crystal & space group & case & method & electronic density of states near the Fermi level (within about 0.2 eV) [states/eV per atom] \\
\hline
LaYRuPd & F-43m & (110) surface, 4.9 Å film & vdW-DF3-opt1 & 0.678 \\
Pd1 Sc1 Y1 & P$\bar{6}$2m & (10$\bar{1}$0) surface, 18.3 Å thick layer & r2SCAN meta-GGA & 1.129 \\